Relaxed structures from a DFT study of these cases:
- a regular C-C bond with added N near the interface of SiO2 on the polar faces of 4H-SiC (model 4)
- a regular C-C bond near the interface of SiO2 on the polar faces of 4H-SiC (model 4)

They can include metastable forms and reference structures, such as a clean host or a free molecule. Learned potentials proposed many of the starting structures, and made any amorphous part.

A periodic cell (C92H8NO62Si118, net moment 1 μB), relaxed in r2SCAN:
281
Lattice="11.0972 0 0 -0.4268 11.089 0 -0.2095 -0.4619 25.8273" pbc="T T T"
C 10.216 9.214 0.549
C 8.887 4.12 0.639
C 1.648 0.392 0.704
C 9.74 1.122 0.713
C 6.715 1.916 0.682
C 0.764 3.328 0.705
C 7.179 9.962 0.682
C 4.184 10.665 0.736
C 3.771 2.574 0.823
C 5.923 4.715 0.804
C 2.949 5.533 0.772
C -0.041 6.278 0.755
C 8.048 7.031 0.784
C 5.074 7.736 0.821
C 2.186 8.56 0.759
Si 6.318 0.151 1.251
Si 0.354 1.607 1.338
Si 8.453 2.371 1.292
Si 2.482 3.816 1.35
Si 10.596 4.568 1.336
Si 1.682 6.787 1.298
Si 9.772 7.52 1.303
Si 0.807 9.747 1.304
Si 8.923 10.458 1.253
Si 3.352 0.841 1.37
Si 7.63 5.303 1.366
Si 4.647 6.006 1.357
Si 6.773 8.237 1.379
Si 5.448 3.056 1.51
Si 3.845 8.971 1.509
C 6.353 0.129 3.192
C 0.367 1.599 3.228
C 8.473 2.349 3.207
C 2.493 3.813 3.25
C 10.605 4.558 3.23
C 1.665 6.791 3.214
C 9.767 7.525 3.212
C 0.799 9.726 3.209
C 8.916 10.462 3.177
C 3.358 0.847 3.261
C 5.48 3.06 3.345
C 7.627 5.295 3.257
C 4.659 6.018 3.259
C 6.78 8.257 3.262
C 3.814 8.987 3.343
Si 9.754 1.104 3.835
Si -0.05 6.292 3.841
Si 10.187 9.24 3.844
Si 7.206 9.986 3.842
Si 1.645 0.363 3.861
Si 6.783 1.833 3.882
Si 3.762 2.574 3.906
Si 0.786 3.325 3.863
Si 8.906 4.062 3.867
Si 5.928 4.799 3.906
Si 2.935 5.543 3.859
Si 8.065 7.025 3.868
Si 5.09 7.743 3.909
Si 2.079 8.5 3.876
Si 4.233 10.728 3.891
C 9.755 1.103 5.736
C 0.788 3.322 5.749
C 2.933 5.544 5.747
C -0.056 6.286 5.734
C 10.186 9.245 5.738
C 7.205 9.985 5.743
C 1.649 0.368 5.75
C 6.782 1.837 5.772
C 3.778 2.579 5.78
C 8.906 4.057 5.755
C 5.927 4.799 5.781
C 8.058 7.02 5.757
C 5.079 7.755 5.781
C 2.074 8.505 5.758
C 4.227 10.726 5.774
Si 8.059 0.61 6.399
Si 5.071 1.355 6.414
Si 2.069 2.097 6.393
Si 10.181 2.825 6.387
Si 7.206 3.564 6.406
Si 4.212 4.309 6.389
Si 1.22 5.05 6.368
Si 9.336 5.784 6.379
Si 6.351 6.522 6.406
Si 3.36 7.27 6.384
Si 0.366 8.011 6.379
Si 8.481 8.75 6.379
Si 5.504 9.488 6.401
Si 2.511 10.232 6.387
Si 10.611 10.969 6.379
C -0.053 -0.112 8.276
C 8.057 0.609 8.299
C 5.071 1.353 8.314
C 2.072 2.109 8.281
C 10.177 2.823 8.289
C 7.205 3.563 8.304
C 4.213 4.306 8.272
C 1.219 5.05 8.252
C 9.329 5.781 8.272
C 6.338 6.519 8.292
C 3.36 7.273 8.268
C 0.366 8.012 8.273
C 8.479 8.747 8.276
C 5.504 9.487 8.301
C 2.514 10.236 8.279
Si 1.662 0.387 8.897
Si 9.758 1.098 8.935
Si 6.782 1.84 8.941
Si 3.781 2.591 8.913
Si 0.781 3.338 8.902
Si 8.913 4.061 8.929
Si 5.914 4.788 8.915
Si 2.931 5.54 8.869
Si -0.058 6.275 8.881
Si 8.045 7.015 8.891
Si 5.063 7.761 8.915
Si 2.083 8.508 8.887
Si 10.185 9.255 8.894
Si 7.213 9.977 8.933
Si 4.22 10.71 8.935
C 2.93 5.538 10.728
C 1.676 0.404 10.773
C 9.757 1.094 10.844
C 6.785 1.835 10.838
C 3.777 2.593 10.807
C 0.766 3.347 10.787
C 8.911 4.067 10.834
C 5.902 4.774 10.805
C -0.057 6.278 10.755
C 8.037 7.01 10.761
C 5.06 7.758 10.81
C 2.082 8.51 10.762
C 10.194 9.263 10.773
C 7.219 9.975 10.836
C 4.226 10.701 10.84
Si 1.658 6.772 11.346
Si 9.759 7.521 11.331
Si 3.39 0.877 11.444
Si 0.376 1.619 11.417
Si 2.476 3.832 11.395
Si 7.602 5.286 11.419
Si 4.616 6.02 11.394
Si 6.779 8.248 11.429
Si 0.818 9.77 11.368
Si 6.367 0.108 11.482
Si 8.494 2.344 11.487
Si 5.476 3.04 11.459
Si 10.609 4.594 11.491
Si 3.765 8.969 11.472
Si 8.923 10.449 11.514
C 9.742 7.535 13.148
C 2.295 3.986 13.223
C 1.665 6.782 13.186
C 0.857 9.846 13.212
C 0.38 1.636 13.277
C 7.541 5.272 13.304
C 4.588 6.005 13.268
C 6.784 8.235 13.321
C 6.384 0.093 13.389
C 3.491 0.939 13.361
C 8.511 2.352 13.411
C 5.41 2.937 13.384
C 3.75 8.932 13.44
C 10.577 4.649 13.498
C 8.936 10.419 13.542
Si 8.099 7.011 13.823
Si 1.707 0.455 13.903
Si 5.801 4.751 13.91
Si 2.883 5.572 13.886
Si -0.015 6.511 13.938
Si 5.099 7.682 13.925
Si 1.894 8.471 13.939
Si 10.357 9.129 13.941
Si 9.814 1.104 14.008
Si 6.825 1.817 14.018
C 4.152 2.205 14.009
Si 0.758 3.34 13.985
Si 8.835 4.122 14.027
Si 4.238 10.661 13.976
Si 7.167 9.919 14.073
N 3.765 2.45 15.201
C 0.375 8.042 15.163
O 8.434 6.97 15.435
O 1.481 0.465 15.536
O 5.633 4.892 15.542
O 2.813 5.513 15.518
O 5.375 7.494 15.543
O 10.053 1.195 15.643
O 6.976 1.904 15.648
O 0.782 3.073 15.622
H 4.294 3.207 15.626
O 4.27 10.553 15.612
O 8.579 4.342 15.656
O 6.806 9.845 15.707
Si 0.461 1.567 16.187
H 0.359 8.105 16.244
Si 8.449 5.74 16.497
Si 5.601 6.21 16.521
Si 5.476 10.169 16.625
Si 2.893 5.522 17.13
Si 6.744 1.828 17.244
O 7.037 6.021 17.302
O 9.777 5.739 17.405
O 4.302 6.291 17.492
O 6.23 0.346 17.566
O 5.573 2.88 17.598
O 1.436 6.107 17.553
O 0.559 1.489 17.776
O 4.914 9.156 17.782
O 3.217 4.12 17.876
O 8.038 1.985 18.221
Si -0.036 6.216 18.244
Si 4.48 3.436 18.647
O -0.368 7.773 18.576
O 10.498 10.396 19.14
Si 0.244 0.888 19.235
Si 4.588 9.61 19.319
O 3.935 -0.277 19.438
O 3.762 2.279 19.468
O 0.033 5.25 19.562
Si -0.02 8.963 19.616
O 5.381 4.327 19.683
O 1.583 9.006 19.748
O 10.129 1.789 19.84
Si 8.509 1.969 19.788
O 5.952 10.015 20.028
O 1.598 0.939 20.122
Si 3.217 0.962 20.177
O 2.248 6.469 20.234
O 4.03 8.363 20.199
O 7.917 3.383 20.37
Si 2.526 8.024 20.622
O 7.966 0.768 20.747
Si 6.439 3.893 20.848
Si 1.079 5.459 20.762
O 8.253 9.274 20.935
O 10.582 8.499 21.09
Si 7.072 10.352 21.096
O 1.806 4.156 21.4
O 5.811 2.597 21.58
O 3.665 1.071 21.744
O 8.582 6.75 21.719
Si 9.158 8.261 21.795
O 6.548 5.139 21.87
O 0.393 6.181 22.039
O 2.142 8.217 22.202
Si 4.58 2.157 22.507
O 6.567 10.08 22.615
Si 7.495 6.106 22.743
O 3.79 3.506 22.938
Si 2.45 4.372 22.894
Si 1.393 7.027 23.03
O 2.62 5.953 23.293
O 6.64 7.378 23.369
O 9.19 8.563 23.402
Si 6.254 8.945 23.734
O 5.21 1.541 23.877
O 8.243 5.177 23.886
O 4.646 9.034 23.946
O 7.658 2.55 24.043
O 2.974 -0.343 24.137
O 1 1.435 24.103
O 10.126 3.256 24.087
O 1.48 3.93 24.083
O -0.017 10.063 24.07
O 0.337 7.471 24.177
Si 10.378 8.683 24.512
Si 8.657 3.732 24.573
Si 1.477 0.006 24.675
Si 0.478 2.849 24.687
Si 6.275 2.277 24.854
Si 3.471 9.627 24.871
O 7.047 9.458 25.055
O 5.743 3.837 25.212
O 2.459 8.329 25.197
H 9.537 0.67 25.44
H 2.776 5.081 25.509
H -0.255 5.799 25.488
H 7.799 6.571 25.521
H 3.627 2.124 25.557
H 4.806 7.28 25.555

A periodic cell (C92H8NO62Si118, charge +2, net moment 1 μB), relaxed in r2SCAN:
281
Lattice="11.0972 0 0 -0.4268 11.089 0 -0.2095 -0.4619 25.8273" pbc="T T T"
C 8.888 4.119 0.637
C 10.221 9.211 0.552
C 1.652 0.39 0.705
C 9.744 1.122 0.712
C 6.717 1.915 0.683
C 0.766 3.326 0.707
C 7.183 9.959 0.665
C 4.188 10.664 0.736
C 3.773 2.572 0.824
C 5.928 4.707 0.798
C 2.954 5.529 0.774
C -0.037 6.274 0.755
C 8.053 7.029 0.781
C 5.075 7.731 0.819
C 2.193 8.558 0.752
Si 6.319 0.156 1.251
Si 0.356 1.608 1.34
Si 8.454 2.373 1.29
Si 10.596 4.566 1.336
Si 1.683 6.786 1.299
Si 9.776 7.521 1.303
Si 0.805 9.75 1.307
Si 8.927 10.461 1.251
Si 3.351 0.841 1.372
Si 2.479 3.814 1.351
Si 7.634 5.304 1.367
Si 4.647 6.006 1.361
Si 6.774 8.238 1.372
Si 5.447 3.052 1.512
Si 3.849 8.976 1.511
C 6.36 0.125 3.191
C 0.374 1.594 3.232
C 8.48 2.345 3.208
C 10.612 4.552 3.234
C 1.672 6.786 3.215
C 9.775 7.519 3.212
C 0.807 9.723 3.212
C 8.922 10.459 3.176
C 3.365 0.844 3.264
C 5.485 3.055 3.348
C 2.499 3.808 3.254
C 7.632 5.29 3.258
C 4.665 6.012 3.261
C 6.786 8.253 3.258
C 3.821 8.984 3.345
Si 9.762 1.099 3.838
Si -0.041 6.283 3.845
Si 10.196 9.232 3.845
Si 7.215 9.98 3.843
Si 1.655 0.359 3.867
Si 6.792 1.827 3.883
Si 3.771 2.568 3.913
Si 0.795 3.318 3.871
Si 8.915 4.054 3.87
Si 5.936 4.79 3.912
Si 2.944 5.534 3.865
Si 8.074 7.018 3.868
Si 5.098 7.736 3.91
Si 2.089 8.492 3.882
Si 4.242 10.723 3.894
C 9.763 1.1 5.741
C -0.046 6.278 5.739
C 10.195 9.239 5.738
C 7.212 9.981 5.742
C 1.659 0.364 5.76
C 6.789 1.832 5.776
C 3.786 2.573 5.791
C 0.8 3.314 5.761
C 8.916 4.051 5.759
C 5.934 4.793 5.788
C 2.941 5.536 5.756
C 8.066 7.015 5.755
C 5.085 7.749 5.783
C 2.084 8.497 5.764
C 4.236 10.722 5.779
Si 8.068 0.604 6.4
Si 5.081 1.35 6.421
Si 2.083 2.092 6.408
Si 10.195 2.819 6.397
Si 7.218 3.557 6.408
Si 4.221 4.299 6.402
Si 1.231 5.041 6.379
Si 9.345 5.777 6.38
Si 6.361 6.517 6.404
Si 3.37 7.258 6.392
Si 0.375 8.003 6.38
Si 8.488 8.745 6.375
Si 5.514 9.481 6.399
Si 2.52 10.223 6.389
Si -0.477 10.963 6.379
C -0.045 -0.12 8.277
C 8.068 0.605 8.3
C 5.083 1.345 8.328
C 2.093 2.101 8.312
C 10.199 2.818 8.307
C 7.219 3.557 8.307
C 4.226 4.294 8.294
C 1.231 5.04 8.268
C 9.339 5.776 8.273
C 6.348 6.517 8.287
C 3.368 7.255 8.283
C 0.373 8.004 8.275
C 8.484 8.744 8.269
C 5.513 9.478 8.3
C 2.522 10.224 8.283
Si 1.667 0.372 8.892
Si 9.768 1.092 8.935
Si 6.798 1.836 8.941
Si 3.806 2.583 8.947
Si 0.803 3.332 8.931
Si 8.926 4.057 8.931
Si 5.932 4.789 8.911
Si 2.938 5.521 8.893
Si -0.052 6.268 8.882
Si 8.053 7.014 8.883
Si 5.072 7.752 8.913
Si 2.089 8.494 8.887
Si 10.188 9.246 8.885
Si 7.221 9.974 8.929
Si 4.23 10.697 8.924
C 1.675 0.379 10.779
C 9.769 1.085 10.843
C 6.808 1.831 10.838
C 0.804 3.339 10.84
C 8.928 4.063 10.838
C 5.928 4.787 10.794
C 2.938 5.506 10.769
C -0.05 6.269 10.758
C 8.046 7.017 10.75
C 5.068 7.749 10.809
C 2.087 8.492 10.767
C 10.188 9.252 10.762
C 7.219 9.975 10.834
C 4.236 10.676 10.839
C 3.828 2.572 10.894
Si 1.661 6.755 11.349
Si 9.762 7.514 11.325
Si 3.39 0.823 11.376
Si 0.377 1.604 11.425
Si 7.63 5.303 11.415
Si 4.634 6.013 11.391
Si 6.785 8.248 11.426
Si 0.802 9.733 11.354
Si 6.372 0.113 11.47
Si 8.516 2.34 11.49
Si 5.568 3.076 11.483
Si 2.517 3.801 11.474
Si 10.622 4.589 11.496
Si 3.771 8.942 11.471
Si 8.922 10.441 11.509
C 9.742 7.514 13.14
N 5.827 3.151 13.231
C 1.66 6.757 13.187
C 0.779 9.744 13.195
C 0.372 1.609 13.287
C 7.606 5.336 13.296
C 4.612 5.976 13.26
C 6.783 8.253 13.32
C 6.342 0.152 13.376
C 3.306 0.668 13.354
C 8.543 2.35 13.413
C 2.418 3.882 13.413
C 3.747 8.891 13.448
C 10.593 4.641 13.494
C 8.918 10.412 13.539
Si 8.116 7.037 13.837
Si 1.524 0.294 13.912
C 3.437 1.866 13.924
Si 5.91 4.786 13.866
Si 2.896 5.613 13.902
Si -0.022 6.493 13.944
Si 5.12 7.653 13.931
Si 9.79 1.094 14.013
Si 6.827 1.901 13.977
Si 0.717 3.33 14.012
Si 8.855 4.135 14.019
Si 1.868 8.433 13.956
Si 10.307 9.076 13.956
Si 4.269 10.584 13.989
Si 7.144 9.944 14.068
C 3.277 3.052 14.364
C 0.351 8.014 15.178
H 3.651 3.422 15.31
O 8.451 6.987 15.447
O 1.438 0.424 15.543
O 5.672 4.848 15.49
O 2.818 5.588 15.529
O 5.401 7.449 15.539
O 6.873 1.987 15.602
O 0.753 3.035 15.641
O 8.61 4.346 15.641
O 4.244 10.601 15.613
O 10.016 1.165 15.651
O 6.762 9.86 15.689
Si 0.411 1.532 16.215
H 0.338 8.056 16.259
Si 8.481 5.739 16.497
Si 5.63 6.15 16.505
Si 5.456 10.198 16.638
Si 6.694 1.886 17.217
Si 2.896 5.562 17.153
O 7.059 5.973 17.288
O 9.815 5.733 17.386
O 6.232 0.386 17.538
O 4.347 6.252 17.493
O 5.472 2.88 17.553
O 1.451 6.169 17.566
O 0.558 1.458 17.788
O 4.874 9.189 17.774
O 3.164 4.127 17.857
O 7.988 2.062 18.188
Si -0.028 6.229 18.262
Si 4.426 3.445 18.647
O -0.397 7.773 18.597
O 10.469 10.392 19.158
Si 0.214 0.881 19.259
Si 4.565 9.623 19.327
O 3.92 -0.257 19.451
O 3.698 2.295 19.465
O 0.05 5.238 19.557
Si -0.038 8.964 19.635
O 5.353 4.323 19.666
O 1.567 9.006 19.748
O 10.09 1.802 19.805
Si 8.471 1.995 19.761
O 5.948 10.007 20.005
O 1.563 0.936 20.149
Si 3.184 0.974 20.194
O 2.248 6.469 20.241
O 4.014 8.37 20.195
O 7.892 3.403 20.362
Si 2.513 8.027 20.626
O 7.929 0.782 20.705
Si 6.412 3.906 20.84
Si 1.084 5.451 20.767
O 8.252 9.296 20.94
O 10.577 8.503 21.113
Si 7.059 10.363 21.079
O 1.816 4.154 21.41
O 5.79 2.608 21.575
O 8.566 6.761 21.717
O 3.641 1.089 21.756
Si 9.144 8.271 21.801
O 6.523 5.154 21.861
O 0.388 6.174 22.039
O 2.131 8.222 22.206
Si 4.568 2.167 22.513
O 6.548 10.09 22.601
Si 7.48 6.111 22.734
Si 2.453 4.379 22.905
O 3.793 3.516 22.968
Si 1.385 7.026 23.026
O 2.615 5.962 23.305
O 6.635 7.384 23.377
O 9.175 8.566 23.413
Si 6.25 8.952 23.719
O 5.206 1.54 23.878
O 8.227 5.176 23.878
O 7.659 2.546 24.044
O 4.644 9.029 23.951
O 2.973 -0.342 24.139
O 1 1.438 24.106
O 10.126 3.262 24.089
O 1.481 3.939 24.097
O -0.022 10.065 24.074
O 0.332 7.47 24.18
Si 10.374 8.681 24.503
Si 8.654 3.737 24.56
Si 1.475 0.008 24.668
Si 0.478 2.853 24.681
Si 6.275 2.272 24.846
Si 3.471 9.63 24.864
O 7.039 9.479 25.049
O 5.751 3.837 25.218
O 2.453 8.333 25.203
H 9.544 0.671 25.439
H 2.781 5.077 25.51
H -0.247 5.796 25.487
H 7.808 6.561 25.517
H 3.63 2.122 25.558
H 4.805 7.275 25.554

A periodic cell (C92H8NO62Si118, charge -2, net moment 1 μB), relaxed in r2SCAN:
281
Lattice="11.0972 0 0 -0.4268 11.089 0 -0.2095 -0.4619 25.8273" pbc="T T T"
C 8.883 4.115 0.641
C 10.211 9.208 0.553
C 1.644 0.387 0.708
C 9.735 1.119 0.716
C 6.711 1.912 0.687
C 0.761 3.324 0.705
C 7.176 9.959 0.685
C 4.178 10.658 0.734
C 3.768 2.569 0.828
C 5.919 4.71 0.812
C 2.944 5.528 0.774
C -0.046 6.274 0.76
C 8.043 7.027 0.791
C 5.069 7.731 0.823
C 2.18 8.553 0.758
Si 6.314 0.144 1.263
Si 0.348 1.602 1.349
Si 8.449 2.366 1.307
Si 10.592 4.564 1.347
Si 1.677 6.782 1.312
Si 9.767 7.514 1.317
Si 0.805 9.739 1.316
Si 8.916 10.455 1.265
Si 3.348 0.836 1.381
Si 2.478 3.812 1.361
Si 7.625 5.298 1.378
Si 4.641 6.002 1.369
Si 6.768 8.235 1.389
Si 5.443 3.052 1.523
Si 3.837 8.965 1.516
C 6.343 0.125 3.192
C 0.36 1.598 3.23
C 8.469 2.345 3.212
C 10.601 4.551 3.234
C 1.66 6.784 3.22
C 9.764 7.521 3.219
C 0.796 9.72 3.211
C 8.909 10.457 3.177
C 3.351 0.841 3.264
C 2.489 3.808 3.253
C 7.624 5.287 3.26
C 4.649 6.013 3.264
C 6.773 8.253 3.265
C 3.808 8.982 3.345
C 5.475 3.057 3.351
Si 9.748 1.094 3.848
Si 7.199 9.985 3.848
Si 1.633 0.359 3.874
Si 6.778 1.823 3.893
Si 3.755 2.569 3.918
Si 0.783 3.321 3.877
Si 8.902 4.057 3.876
Si 5.921 4.799 3.918
Si 2.926 5.535 3.874
Si -0.053 6.282 3.856
Si 8.055 7.019 3.88
Si 5.084 7.736 3.922
Si 2.073 8.493 3.885
Si 10.182 9.243 3.855
Si 4.227 10.724 3.9
C 9.746 1.1 5.74
C -0.063 6.276 5.742
C 10.174 9.237 5.741
C 7.192 9.978 5.744
C 1.642 0.358 5.756
C 6.772 1.831 5.772
C 3.767 2.574 5.785
C 0.779 3.314 5.759
C 8.899 4.053 5.76
C 5.92 4.793 5.786
C 2.926 5.536 5.758
C 8.049 7.015 5.758
C 5.062 7.751 5.789
C 2.062 8.495 5.764
C 4.216 10.72 5.776
Si 8.048 0.604 6.398
Si 5.06 1.349 6.418
Si 2.06 2.086 6.401
Si 10.172 2.818 6.403
Si 7.197 3.557 6.413
Si 4.206 4.3 6.4
Si 1.213 5.041 6.38
Si 9.327 5.783 6.389
Si 6.341 6.522 6.402
Si 3.348 7.26 6.401
Si 0.349 8.002 6.39
Si 8.469 8.742 6.383
Si 5.489 9.482 6.41
Si 2.499 10.222 6.398
Si 10.599 10.962 6.375
C 11.019 -0.121 8.269
C 8.04 0.602 8.29
C 5.058 1.34 8.309
C 2.06 2.096 8.287
C 10.17 2.817 8.303
C 7.195 3.559 8.303
C 4.204 4.294 8.28
C 1.21 5.037 8.269
C 9.315 5.775 8.279
C 6.324 6.524 8.283
C 3.341 7.252 8.288
C 0.349 8.003 8.281
C 8.455 8.748 8.271
C 5.48 9.484 8.307
C 2.492 10.22 8.287
Si 1.633 0.372 8.896
Si 9.736 1.091 8.941
Si 6.77 1.834 8.94
Si 3.776 2.572 8.92
Si 0.779 3.324 8.93
Si 8.901 4.053 8.941
Si 5.909 4.795 8.911
Si 2.921 5.514 8.903
Si -0.071 6.264 8.893
Si 8.029 7.018 8.889
Si 5.046 7.758 8.924
Si 2.065 8.49 8.904
Si 10.161 9.248 8.891
Si 7.189 9.978 8.939
Si 4.195 10.707 8.948
C 1.633 0.38 10.759
C 9.725 1.089 10.843
C 6.773 1.838 10.816
C 3.785 2.563 10.798
C 0.78 3.328 10.826
C 8.909 4.059 10.841
C 5.912 4.801 10.781
C 2.928 5.492 10.775
C -0.063 6.262 10.766
C 8.025 7.027 10.752
C 5.04 7.763 10.816
C 2.065 8.482 10.78
C 10.161 9.256 10.765
C 7.185 9.987 10.839
C 4.19 10.702 10.852
Si 9.749 7.515 11.324
Si 0.339 1.593 11.42
Si 5.49 3.073 11.438
Si 7.615 5.305 11.409
Si 4.619 6.024 11.409
Si 1.657 6.732 11.376
Si 6.756 8.261 11.433
Si 0.783 9.741 11.354
Si 6.329 0.138 11.493
Si 3.331 0.865 11.451
Si 8.461 2.34 11.522
Si 2.514 3.756 11.464
Si 10.61 4.573 11.501
Si 3.743 8.975 11.49
Si 8.889 10.449 11.517
C 9.756 7.518 13.139
C 1.699 6.665 13.22
C 0.791 9.745 13.193
C 3.257 0.911 13.345
C 0.314 1.586 13.279
C 5.615 3.216 13.278
C 7.633 5.358 13.28
C 4.597 6.056 13.282
C 6.76 8.27 13.328
C 6.296 0.162 13.388
C 8.464 2.351 13.438
C 2.562 3.62 13.374
C 10.621 4.606 13.499
C 3.711 8.982 13.456
C 8.887 10.416 13.538
Si 8.115 7.061 13.813
Si 1.576 0.337 13.857
Si 5.918 4.897 13.868
Si 2.948 5.411 13.897
Si -0.009 6.466 13.939
Si 5.061 7.737 13.937
Si 1.884 8.405 13.937
Si 10.316 9.091 13.948
Si 9.734 1.112 14.004
Si 0.793 3.277 13.967
Si 8.846 4.115 14.016
Si 4.137 10.768 13.978
Si 6.63 1.915 14.091
C 3.438 2.347 14.056
Si 7.096 9.98 14.056
N 4.8 2.603 14.355
H 2.967 2.232 15.035
C 0.356 8.002 15.164
O 8.427 7.035 15.437
O 1.423 0.397 15.517
O 5.78 5.01 15.503
O 2.845 5.425 15.534
O 0.789 3.006 15.62
O 5.326 7.573 15.569
O 4.186 10.64 15.626
O 9.999 1.166 15.651
O 7.098 1.925 15.688
O 8.613 4.4 15.65
O 6.736 9.905 15.698
Si 0.408 1.508 16.164
H 0.362 8.057 16.245
Si 8.461 5.795 16.483
Si 5.644 6.274 16.507
Si 5.409 10.234 16.606
Si 2.93 5.511 17.13
Si 6.742 1.861 17.241
O 7.071 6.108 17.33
O 9.798 5.786 17.398
O 1.478 6.134 17.549
O 4.342 6.269 17.491
O 6.159 0.4 17.571
O 5.596 2.942 17.597
O 0.54 1.448 17.759
O 4.874 9.202 17.773
O 3.203 4.131 17.939
Si -0.002 6.236 18.223
O 8.017 1.968 18.266
O -0.332 7.787 18.594
Si 4.503 3.461 18.651
Si 0.243 0.897 19.235
O 10.502 10.401 19.185
Si 4.591 9.64 19.314
O 3.925 -0.266 19.467
O 3.812 2.282 19.473
O 0.073 5.263 19.544
Si -0.006 8.969 19.642
O 5.392 4.342 19.711
O 10.134 1.801 19.849
Si 8.51 1.968 19.812
O 1.596 9.027 19.785
O 5.966 10.047 20.007
O 1.605 0.981 20.111
Si 3.223 0.99 20.183
O 2.285 6.488 20.24
O 4.052 8.392 20.213
O 7.928 3.382 20.407
Si 2.552 8.04 20.639
Si 1.112 5.473 20.747
O 7.994 0.765 20.789
Si 6.445 3.894 20.867
O 8.245 9.258 20.936
O -0.513 8.503 21.111
Si 7.075 10.35 21.098
O 1.834 4.168 21.391
O 5.812 2.598 21.596
O 8.59 6.745 21.735
O 3.649 1.095 21.756
Si 9.157 8.26 21.808
O 6.551 5.139 21.892
O 0.418 6.188 22.025
O 2.162 8.22 22.218
Si 4.579 2.166 22.524
O 6.551 10.067 22.606
Si 7.501 6.103 22.761
Si 2.45 4.375 22.899
O 3.795 3.517 22.955
Si 1.4 7.032 23.039
O 2.621 5.953 23.307
O 6.639 7.374 23.374
O 9.181 8.571 23.411
Si 6.245 8.942 23.739
O 5.207 1.539 23.885
O 8.252 5.173 23.894
O 4.636 9.028 23.939
O 7.649 2.55 24.044
O 2.968 -0.348 24.137
O 0.999 1.429 24.105
O 10.119 3.24 24.087
O 1.461 3.924 24.065
O -0.018 10.057 24.072
O 0.32 7.465 24.165
Si 10.371 8.681 24.525
Si 8.654 3.723 24.586
Si 1.474 0.001 24.686
Si 0.472 2.841 24.693
Si 6.272 2.274 24.869
Si 3.464 9.62 24.874
O 7.037 9.463 25.05
O 5.741 3.835 25.215
O 2.45 8.322 25.182
H 9.528 0.668 25.444
H 2.771 5.078 25.512
H -0.261 5.796 25.493
H 7.796 6.568 25.528
H 3.624 2.119 25.562
H 4.799 7.273 25.558
